Computed values

Task: estimate the GGA-PBEsol result for ordered ScCl1.5Br1.5 (Pm, No. 6).
Answer: crystallographic density Dx 3.040 g/cm³, mean distance to the closest neighbouring atom 2.560 Å, length of lattice vector b 3.411 Å, lattice angle β of the conventional cell 117.2 degrees and average distance from the Sc site to its 9 nearest neighbors 2.896 Å